First-principles data

We ran SOGGA on iron arsenide (Fe3As) (Pm-3n) and found that its density of states within about 0.2 eV of the Fermi energy is 0.667 states/eV per atom, its spin polarization P close to the Fermi level is -32.79 %, its modulus of rigidity (Hill average) is 93.14 GPa, its Young's modulus (Voigt–Reuss–Hill average) is 242.1 GPa, its highest spin magnetic moment among all atomic sites is 2.225 μB and its energy relative to the Pm-3m phase is -82.59 meV atom⁻¹.
We ran r²SCAN on Eu6Pt2Au (P-31m) and found that its density of states within about 0.2 eV of the Fermi energy is 2.398 states/eV per atom, its spin polarization P close to the Fermi level is 80.95 % and its highest spin magnetic moment among all atomic sites is 6.542 μB.
We ran HSE on AuAg intermetallic (Pm-3m) and found that its density of states within about 0.2 eV of the Fermi energy is 0.241 states/eV per atom and its energy relative to the I41/amd phase is 49.49 meV atom⁻¹.
When V3Fe4 intermetallic (I4/mmm) is calculated with GAM (remark: doubtful), the density of states within about 0.2 eV of the Fermi energy is 0.533 states/eV per atom, the spin polarization P close to the Fermi level is -1.95 % and the highest spin magnetic moment among all atomic sites is 2.336 μB.
We ran GGA-PBEsol on η-AuSn4 (Ccce) (+2% uniaxial strain along [010]) and found that its density of states within about 0.2 eV of the Fermi energy is 0.435 states/eV per atom and its uniaxial stress (+ tensile, − compressive) is 0.872 GPa.
We ran GGA-PBEsol on Hf3TiAu6 intermetallic (Amm2) and found that its density of states within about 0.2 eV of the Fermi energy is 0.789 states/eV per atom, its spin polarization P close to the Fermi level is -3.03 % and its highest spin magnetic moment among all atomic sites is 0.382 μB.
We ran vdW-DF-C09 on platinum copper silicide (Pt3CuSi6) (R-3m) and found that its density of states within about 0.2 eV of the Fermi energy is 0.210 states/eV per atom.
We ran rev-vdW-DF2 on rhenium vanadium sulfide (ReVS4) (R3m) and found that its density of states within about 0.2 eV of the Fermi energy is 0.871 states/eV per atom.
When TiPdGe (P-62m) (+2% uniaxial strain along [1-100], other dimensions held) is calculated with MS-B86bl, the density of states within about 0.2 eV of the Fermi energy is 0.466 states/eV per atom.
We ran HSE on hexagonal niobium diboride (+2.25% shear strain between [1-100] and [11-20]) and found that its density of states within about 0.2 eV of the Fermi energy is 0.277 states/eV per atom and its mean carrier speed at the Fermi energy is 10.22 10⁵ m/s.
When HfSTe (P-6m2) (on the lattice of ReSTe) is calculated with rev-vdW-DF2, the density of states within about 0.2 eV of the Fermi energy is 0.744 states/eV per atom.
We ran vdW-DF on LaZn4 (Cmcm) (+1.8% shear strain between [001] and [100]) and found that its density of states within about 0.2 eV of the Fermi energy is 0.624 states/eV per atom.
We ran r²SCAN on Ti2SiGe (C2/m) (+1% biaxial strain in the (100) plane) and found that its density of states within about 0.2 eV of the Fermi energy is 0.512 states/eV per atom.
We ran mBEEF on YbCo2Ga2 intermetallic (I4/mmm) (-1% biaxial strain in the (001) plane) and found that its density of states within about 0.2 eV of the Fermi energy is 0.490 states/eV per atom, its strain-induced change in total energy is 2.711 meV atom⁻¹ and its mean in-plane stress (negative in compression) is -1.894 GPa.
When hafnium vanadium oxide (HfVO4) (I-4m2) is calculated with r2SCAN+rVV10, the density of states within about 0.2 eV of the Fermi energy is 0.566 states/eV per atom, the spin polarization P close to the Fermi level is 100 % and the highest spin magnetic moment among all atomic sites is 1.084 μB.
When InScBi (P4/nmm) is calculated with LDA, the density of states within about 0.2 eV of the Fermi energy is 0.918 states/eV per atom.
When InGa3N3As (R3m) is calculated with r²SCAN (remark: doubtful), the density of states within about 0.2 eV of the Fermi energy is 0.145 states/eV per atom.
When Sc4LiZnGa2 (P4/mmm) is calculated with r²SCAN, the density of states within about 0.2 eV of the Fermi energy is 0.613 states/eV per atom.
When palladium indium chloride (PdInCl6) (P-1) is calculated with r²SCAN (remark: doubtful: the average over energy may be far from the value at the Fermi level itself, and can even change the other way), the density of states within about 0.2 eV of the Fermi energy is 0.618 states/eV per atom.
When Mn3FeAl4 intermetallic (P4/mmm) (-1.5% uniaxial strain along [001]) is calculated with r²SCAN, the density of states within about 0.2 eV of the Fermi energy is 0.606 states/eV per atom, the spin polarization P close to the Fermi level is -28.53 % and the highest spin magnetic moment among all atomic sites is 2.573 μB.
We ran r2SCAN+rVV10 on Ti5Fe4Rh intermetallic (P4/mmm) (remark: doubtful) and found that its density of states within about 0.2 eV of the Fermi energy is 0.485 states/eV per atom, its spin polarization P close to the Fermi level is 34.50 % and its highest spin magnetic moment among all atomic sites is 1.355 μB.
We ran PBEsol+SOC on elemental bismuth (I4/mmm) and found that its density of states within about 0.2 eV of the Fermi energy is 0.645 states/eV per atom and its mean carrier speed at the Fermi energy is 12.43 10⁵ m/s.
We ran BLYP on Ca2Pt2Al (Immm) (-1.5% uniaxial strain along [001]) and found that its density of states within about 0.2 eV of the Fermi energy is 0.423 states/eV per atom, its strain-induced change in total energy is 1.228 meV atom⁻¹ and its uniaxial stress (+ tensile, − compressive) is -1.245 GPa.
When NbRh2 intermetallic (Fd-3m) is calculated with r²SCAN, the density of states within about 0.2 eV of the Fermi energy is 1.398 states/eV per atom, the modulus of rigidity (Hill average) is 103.8 GPa, the Young's modulus (Voigt–Reuss–Hill average) is 274.1 GPa, the elastic constant C11 is 359.6 GPa, the elastic constant C12 is 201.9 GPa and the elastic constant C44 is 124.8 GPa.